* amorphous In-Ga-Zn oxide (In:Ga:Zn = 5:1:6), Zn atom (bonded to 4 O; 3.09 Å from the defect) at an O vacancy (charge +2; the missing O was bonded to 2 In and 2 Zn; nearest metals Zn at 2.1 Å, In at 2.2 Å, In at 2.6 Å, Zn at 2.8 Å and Zn at 3.1 Å): r2SCAN (remark: not checked against measurements; a learned potential made the glass; without the cell's charged background, about 0.2 eV higher per unit of positive charge; with the core hole its sign may differ) initial-state Zn 1s core-level shift (CLS) from the mean Zn binding energy in the defect-free film 0.27 eV, defect-induced initial-state shift in the Zn 1s binding energy of the same atom 0.28 eV
* a-GaZnO (Ga:Zn = 1:5), Zn atom (bonded to 3 O and 1 H; to 4 O without the defect; 1.92 Å from the defect) at an O vacancy holding one H (charge +1; as H on metal; the missing O was bonded to 1 Ga and 2 Zn; nearest metals Ga at 1.7 Å, Zn at 1.9 Å, Zn at 2.1 Å, Ga at 3.2 Å and Zn at 3.2 Å): r2SCAN (remark: not checked against measurements; a learned potential made the glass; without the cell's charged background, about 0.2 eV higher per unit of positive charge; with the core hole its sign may differ) initial-state Zn 1s core-level shift (CLS) from the mean Zn binding energy in the defect-free film 0.88 eV, defect-induced initial-state shift in the Zn 1s binding energy of the same atom 1.06 eV
* low-density amorphous structure of InGaZnO4 at 4.75 grams per cubic centimetre, Zn atom (bonded to 4 O; 2.86 Å from the defect) at an O vacancy holding two H (charge 0; as two H on metals; the missing O was bonded to 1 In and 3 Zn; nearest metals Zn at 1.8 Å, In at 1.9 Å, Zn at 2.0 Å, Zn at 3.2 Å and Zn at 3.2 Å): r2SCAN (remark: not checked against measurements; a learned potential made the glass; includes a lasting rearrangement of the glass; with the core hole its sign may differ) initial-state Zn 1s core-level shift (CLS) from the mean Zn binding energy in the defect-free film -0.40 eV, defect-induced initial-state shift in the Zn 1s binding energy of the same atom -0.13 eV
* a-InZnO (In:Zn = 1:5), Zn atom (bonded to 5 O and 1 H; to 4 O without the defect; 2.13 Å from the defect) at an O vacancy with one H 4.0 Å away (charge -1; as H on metal; the missing O was bonded to 4 Zn; the metals nearest to the vacant site are In at 1.9 Å, Zn at 2.0 Å, Zn at 2.0 Å, Zn at 2.0 Å and In at 3.2 Å): r2SCAN (remark: not checked against measurements; a learned potential made the glass; it may ionize in a larger cell; metals trap two of the electrons, and in HSE06 such forms are almost never as stable as charge +1; without the cell's charged background, about 0.2 eV higher per unit of positive charge; with the core hole its sign may differ) initial-state Zn 1s core-level shift (CLS) from the mean Zn binding energy in the defect-free film -0.10 eV, defect-induced initial-state shift in the Zn 1s binding energy of the same atom -0.04 eV
* a-InGaZnO (In:Ga:Zn = 1:3:2), Zn atom (bonded to 3 O; to 4 O without the defect; 1.55 Å from the defect) at an O vacancy (charge 0; the missing O was bonded to 2 Ga and 2 Zn; nearest metals Zn at 1.5 Å, Ga at 1.5 Å, Zn at 2.3 Å, Ga at 2.3 Å and Ga at 3.5 Å): r2SCAN (remark: not checked against measurements; a learned potential made the glass; with the core hole its sign may differ) initial-state Zn 1s core-level shift (CLS) from the mean Zn binding energy in the defect-free film 0.82 eV, defect-induced initial-state shift in the Zn 1s binding energy of the same atom 0.82 eV
* a-InZnO (In:Zn = 1:1), Zn atom (bonded to 3 O; 3.58 Å from the defect) at an O vacancy holding one H (charge +1; as H on metal; the missing O was bonded to 1 In and 2 Zn; nearest metals Zn at 1.8 Å, In at 2.1 Å, Zn at 2.4 Å, Zn at 3.4 Å and Zn at 3.5 Å): r2SCAN (remark: not checked against measurements; a learned potential made the glass; the structure isn't a minimum in HSE06; without the cell's charged background, about 0.2 eV higher per unit of positive charge; with the core hole its sign may differ) initial-state Zn 1s core-level shift (CLS) from the mean Zn binding energy in the defect-free film 0.68 eV, defect-induced initial-state shift in the Zn 1s binding energy of the same atom 0.08 eV
* a-InZnO (In:Zn = 1:2), Zn atom (bonded to 4 O; to 5 O without the defect; 2.43 Å from the defect) at an O vacancy with one H 2.4 Å away (charge -1; as H on metal; the missing O was bonded to 2 In and 2 Zn; the metals nearest to the vacant site are In at 1.8 Å, Zn at 2.2 Å, In at 2.4 Å, Zn at 2.4 Å and Zn at 3.5 Å): r2SCAN (remark: not checked against measurements; a learned potential made the glass; it may ionize in a larger cell; metals trap two of the electrons, and in HSE06 such forms are almost never as stable as charge +1; without the cell's charged background, about 0.2 eV higher per unit of positive charge; with the core hole its sign may differ) initial-state Zn 1s core-level shift (CLS) from the mean Zn binding energy in the defect-free film 0.27 eV, defect-induced initial-state shift in the Zn 1s binding energy of the same atom 0.39 eV
* a-GaZnO (Ga:Zn = 1:2), Zn atom (bonded to 4 O; 3.35 Å from the defect) at an O vacancy (charge 0; the missing O was bonded to 1 Ga and 3 Zn; nearest metals Zn at 1.5 Å, Ga at 1.7 Å, Zn at 2.2 Å, Zn at 2.2 Å and Zn at 3.3 Å): r2SCAN (remark: not checked against measurements; a learned potential made the glass; with the core hole its sign may differ) initial-state Zn 1s core-level shift (CLS) from the mean Zn binding energy in the defect-free film -0.05 eV, defect-induced initial-state shift in the Zn 1s binding energy of the same atom 0.12 eV